intermediate in the aqueous oxidation of the Si-Si bond of Si(GeH3)2(OH)-SiH3 (a cluster model of SiGe) by HO2⁻, 3 further explicit waters, etchant at 1 mol/L, multistep oxidation; at this point: adduct / B3LYP-D4/C-PCM / Si–Si(leaving group) distance 2.362 Å
first transition state in the aqueous cleavage of the Si-Si bond of SiH-Si under the dimer of a nine-atom cage cut from Si(100) and capped with H (a cluster model of silicon) by OH⁻, 3 further explicit waters, etchant at 1 mol/L, associative path; at this point: Si-O forms / B3LYP-D4/C-PCM / Si–Si(leaving group) distance 2.344 Å / abs(ν<sub>imag</sub>) 121 cm-1 / bond-forming Si–O distance 2.364 Å / angle θ between the incipient bond and the bond to the leaving group (LG) 82 degrees
the intermediate in the aqueous cleavage of the Si-Si bond of SiF3-SiH3 (a cluster model of silicon) by water, 3 further explicit waters, in pure water, associative path; at this point: adduct / B3LYP-D4/C-PCM / Si–Si(leaving group) distance 2.346 Å / length of the new Si-O bond 1.695 Å / angle between the newly formed bond and the leaving-group bond 126 degrees
first transition state in the aqueous cleavage of the Si-Si bond of SiH(NH2)2-SiH3 (a cluster model of silicon-rich nitride) by HF2⁻, 3 further explicit waters, etchant at 1 mol/L, associative path; at this point: Si-F forms / B3LYP-D4/C-PCM / Si–Si(leaving group) distance 2.333 Å / abs(ν<sub>imag</sub>) 61 cm-1 / bond-forming Si–F distance 2.496 Å / angle θ between the incipient bond and the bond to the leaving group (LG) 71 degrees
first transition state in the aqueous oxidation of the Si-Si bond of Si(OH)F-Si on an edge of a ten-atom cage cut from silicon and capped with H, as on a (100) face (a cluster model of silicon) by peracetic acid, 3 further explicit waters, etchant at 1 mol/L, multistep oxidation; at this point: Si-O forms and H transfer / B3LYP-D4/C-PCM / Si–Si(leaving group) distance 2.360 Å / abs(ν<sub>imag</sub>) 257 cm-1 / bond-forming Si–O distance 2.213 Å / angle θ between the incipient bond and the bond to the leaving group (LG) 82 degrees
first transition state in the aqueous cleavage of the Si-Si bond of Si(GeH3)(SiH3)(OH)-SiH3 (a cluster model of SiGe) by F⁻, 3 further explicit waters, etchant at 1 mol/L, associative path; at this point: Si-F forms / B3LYP-D4/C-PCM / Si–Si(leaving group) distance 2.345 Å / abs(ν<sub>imag</sub>) 99 cm-1 / bond-forming Si–F distance 2.242 Å / angle θ between the incipient bond and the bond to the leaving group (LG) 79 degrees
intermediate in the aqueous cleavage of the Si-Si bond of Si(SiH3)2(OH)-SiH3 (a cluster model of silicon) by HF with acetic acid, 3 further explicit waters, etchant at 1 mol/L, its parts already together, associative path; at this point: adduct / B3LYP-D4/C-PCM / Si–Si(leaving group) distance 2.486 Å / length of the new Si-F bond 1.819 Å / angle between the newly formed bond and the leaving-group bond 176 degrees
intermediate in the aqueous oxidation of the Si-Si bond of SiF2-Si on an edge of a ten-atom cage cut from silicon and capped with H, as on a (100) face (a cluster model of silicon) by H2O2, 3 further explicit waters, etchant at 1 mol/L, multistep oxidation; at this point: adduct / B3LYP-D4/C-PCM / Si–Si(leaving group) distance 2.372 Å / length of the new Si-O bond 1.851 Å / angle between the newly formed bond and the leaving-group bond 85 degrees
second intermediate in the aqueous cleavage of the Si-Si bond of Si(SiH3)(CH3)(OH)-SiH3 (a cluster model of silicon with carbon) by HF2⁻, 3 further explicit waters, etchant at 1 mol/L, associative path; at this point: with the bond broken and a new group on the center / B3LYP-D4/C-PCM / Si–Si(leaving group) distance 4.136 Å / length of the new Si-F bond 1.643 Å / angle between the newly formed bond and the leaving-group bond 102 degrees
second transition state in the aqueous oxidation of the Si-Si bond of SiF-Si across the dimer of a nine-atom cage cut from Si(100) and capped with H (a cluster model of silicon) by H2O2, 3 further explicit waters, etchant at 1 mol/L, multistep oxidation; at this point: Si-O forms, Si-Si breaks, O-O breaks and 2 H transfers / B3LYP-D4/C-PCM / Si–Si(leaving group) distance 2.593 Å / abs(ν<sub>imag</sub>) 387 cm-1
first transition state in the aqueous cleavage of the Si-Si bond of Si(BH3⁻)(SiH3)(OH)-SiH3 (a cluster model of silicon with boron) by F⁻, 3 further explicit waters, etchant at 1 mol/L, direct path with no adduct; at this point: Si-F forms and Si-Si breaks / B3LYP-D4/C-PCM (remark: continuum solvation is poor at so high a charge) / Si–Si(leaving group) distance 3.143 Å / abs(ν<sub>imag</sub>) 76 cm-1 / bond-forming Si–F distance 1.745 Å / angle θ between the incipient bond and the bond to the leaving group (LG) 170 degrees
intermediate in the aqueous cleavage of the Si-Si bond of SiH(OH)-SiH2 in the ring SiH(OH)(SiH2)4 (a cluster model of amorphous silicon) by OH⁻, 3 further explicit waters, etchant at 1 mol/L, direct path with no adduct; at this point: with the bond broken and a new group on the center / B3LYP-D4/C-PCM / Si–Si(leaving group) distance 4.206 Å
the gas-phase oxidative addition Ru(CH3)Cp(CO) + Si2H6 → Ru(SiH3)2(CH3)Cp(CO) / ωB97X-D3(BJ) / d(Si–Si) of the cleaved bond in the product 4.28 Å / MBO of the cleaved Si–Si bond in the product 0.00 / Ru–Si internuclear separation for the product's new bond 2.38 Å / Mayer bond order of the new Ru-Si bond in the product 0.78 / Hirshfeld charge at the Ru center of the product 0.27 e
the third transition state in the aqueous oxidation of the Si-Si bond of Si(OH)3-SiH3 (a cluster model of silicon) by H2O2 with HCl, 3 further explicit waters, etchant at 1 mol/L, its parts already together, multistep oxidation; at this point: Si-O forms, Si-Si breaks, O-O breaks and H transfer / B3LYP-D4/C-PCM / Si–Si(leaving group) distance 2.449 Å / abs(ν<sub>imag</sub>) 426 cm-1
the first transition state in the aqueous cleavage of the Si-Si bond of Si(OH)F-Si on an edge of a ten-atom cage cut from silicon and capped with H, as on a (100) face (a cluster model of silicon) by HF, 3 further explicit waters, etchant at 1 mol/L, associative path; at this point: Si-F forms and 2 H transfers / B3LYP-D4/C-PCM / Si–Si(leaving group) distance 2.350 Å / abs(ν<sub>imag</sub>) 151 cm-1 / bond-forming Si–F distance 2.269 Å / angle θ between the incipient bond and the bond to the leaving group (LG) 85 degrees
second transition state in the aqueous cleavage of the Si-Si bond of SiH2(SiH3)-SiH3 (a cluster model of silicon) by F⁻, 1 further explicit water, etchant at 1 mol/L, associative path; at this point: Si-Si breaks / B3LYP-D4/C-PCM / Si–Si(leaving group) distance 3.707 Å / abs(ν<sub>imag</sub>) 167 cm-1
intermediate in the aqueous oxidation of the Si-Si bond of SiH2(OH)-SiH2CH3 (a cluster model of carbon-doped silicon) by H2O2, 3 further explicit waters, etchant at 1 mol/L, multistep oxidation; at this point: adduct / B3LYP-D4/C-PCM / Si–Si(leaving group) distance 2.368 Å
second transition state in the aqueous oxidation of the Si-Si bond of Si(SiH3)2(OH)-SiH3 (a cluster model of silicon) by HO2⁻, 2 further explicit waters, etchant at 1 mol/L, multistep oxidation; at this point: Si-O forms, Si-Si breaks, O-O breaks and H transfer / B3LYP-D4/C-PCM / Si–Si(leaving group) distance 2.516 Å / abs(ν<sub>imag</sub>) 327 cm-1
second transition state in the aqueous cleavage of the Si-Si bond of SiH2-Si on an edge of a ten-atom cage cut from silicon and capped with H, as on a (100) face (a cluster model of silicon) by F⁻, 3 further explicit waters, etchant at 1 mol/L, direct path with no adduct; at this point: Si-O forms and H transfer / B3LYP-D4/C-PCM / Si–Si(leaving group) distance 4.289 Å / abs(ν<sub>imag</sub>) 887 cm-1 / bond-forming Si–O distance 1.977 Å / angle θ between the incipient bond and the bond to the leaving group (LG) 41 degrees
third intermediate in the aqueous cleavage of the Si-Si bond of SiH3-SiH3 (a cluster model of silicon) by F⁻ with NH4⁺, 3 further explicit waters, etchant at 1 mol/L, its parts already together, associative path; at this point: with the bond broken and a new group on the center / B3LYP-D4/C-PCM / Si–Si(leaving group) distance 4.243 Å
second intermediate in the aqueous cleavage of the Si-Si bond of SiH(OSiH3)2-SiH3 (a cluster model of silicon's native oxide) by OH⁻, 3 further explicit waters, etchant at 1 mol/L, associative path; at this point: with the bond broken and a new group on the center / B3LYP-D4/C-PCM / Si–Si(leaving group) distance 4.466 Å
second intermediate in the aqueous cleavage of the Si-Si bond of Si(SiH3)2(OH)-SiH3 (a cluster model of silicon) by water (helped by NH3), 3 further explicit waters, etchant at 1 mol/L, associative path; at this point: with the bond broken and a new group on the center / B3LYP-D4/C-PCM / Si–Si(leaving group) distance 4.067 Å
intermediate in the aqueous cleavage of the Si-Si bond of SiH-Si at a corner of a ten-atom cage cut from silicon and capped with H, as on a (111) face (a cluster model of silicon) by HF, 3 further explicit waters, etchant at 1 mol/L, associative path; at this point: adduct / B3LYP-D4/C-PCM (remark: a structure keeps a stray imaginary mode) / Si–Si(leaving group) distance 2.346 Å / length of the new Si-F bond 1.959 Å / angle between the newly formed bond and the leaving-group bond 89 degrees
second transition state in the aqueous cleavage of the Si-Si bond of Si(OH)-Si under the dimer of a nine-atom cage cut from Si(100) and capped with H (a cluster model of silicon) by HF, 3 further explicit waters, etchant at 1 mol/L, associative path; at this point: Si-Si breaks / B3LYP-D4/C-PCM / Si–Si(leaving group) distance 3.477 Å / abs(ν<sub>imag</sub>) 78 cm-1
first intermediate in the aqueous oxidation of the Si-Si bond of SiF-Si at a corner of a ten-atom cage cut from silicon and capped with H, as on a (111) face (a cluster model of silicon) by HO2⁻, 3 further explicit waters, etchant at 1 mol/L, multistep oxidation; at this point: adduct / B3LYP-D4/C-PCM / Si–Si(leaving group) distance 2.360 Å / length of the new Si-O bond 1.718 Å / angle between the newly formed bond and the leaving-group bond 120 degrees
the first transition state in the aqueous cleavage of the Si-Si bond of Si(OH)2F-SiH3 (a cluster model of silicon) by OH⁻, 3 further explicit waters, etchant at 1 mol/L, associative path; at this point: Si-O forms / B3LYP-D4/C-PCM / Si–Si(leaving group) distance 2.330 Å / abs(ν<sub>imag</sub>) 102 cm-1 / bond-forming Si–O distance 2.475 Å / angle θ between the incipient bond and the bond to the leaving group (LG) 77 degrees
first intermediate in the aqueous cleavage of the Si-Si bond of SiH3-SiH3 (a cluster model of silicon) by HF2⁻, 3 further explicit waters, etchant at 1 mol/L, associative path; at this point: adduct / B3LYP-D4/C-PCM / Si–Si(leaving group) distance 2.443 Å / length of the new Si-F bond 1.914 Å / angle between the newly formed bond and the leaving-group bond 176 degrees
third transition state in the aqueous cleavage of the Si-Si bond of SiF3-SiH3 (a cluster model of silicon) by HF2⁻, 3 further explicit waters, etchant at 1 mol/L, associative path; at this point: Si-Si breaks and H transfer / B3LYP-D4/C-PCM / Si–Si(leaving group) distance 3.161 Å / abs(ν<sub>imag</sub>) 132 cm-1
intermediate in the aqueous oxidation of the Si-Si bond of SiH(SiH3)2-SiH3 (a cluster model of silicon) by HO2⁻, 3 further explicit waters, etchant at 1 mol/L, multistep oxidation; at this point: with the bond whole / B3LYP-D4/C-PCM / Si–Si(leaving group) distance 2.369 Å
first transition state in the aqueous cleavage of the Si-Si bond of SiH2(SiH3)-SiH3 (a cluster model of silicon) by NH3, 3 further explicit waters, etchant at 1 mol/L, direct path with no adduct; at this point: Si-N forms and Si-Si breaks / B3LYP-D4/C-PCM / Si–Si(leaving group) distance 3.080 Å / abs(ν<sub>imag</sub>) 137 cm-1 / bond-forming Si–N distance 1.858 Å / angle θ between the incipient bond and the bond to the leaving group (LG) 83 degrees
TS(MoO<sub>2</sub>I<sub>2</sub> + Si<sub>2</sub>H<sub>6</sub> → MoO(SiH<sub>3</sub>O)(SiH<sub>3</sub>)I<sub>2</sub>, gas-phase addition), singlet path / ωB97X-D3(BJ) / breaking-bond distance r(Si–Si) 2.62 Å / MBO of the breaking Si–Si bond 0.49 / r(Mo–Si) for the bond being formed 2.74 Å / Mayer bond order (MBO) of the Mo–Si bond being formed 0.54 / r(Si–O) for the bond being formed 2.13 Å / Mayer bond order (MBO) of the Si–O bond being formed 0.41
first transition state in the aqueous oxidation of the Si-Si bond of Si(OH)3-SiH3 (a cluster model of silicon) by H2O2, 2 further explicit waters, etchant at 1 mol/L, multistep oxidation; at this point: Si-O forms and 2 H transfers / B3LYP-D4/C-PCM / Si–Si(leaving group) distance 2.371 Å / abs(ν<sub>imag</sub>) 555 cm-1 / bond-forming Si–O distance 1.863 Å / angle θ between the incipient bond and the bond to the leaving group (LG) 84 degrees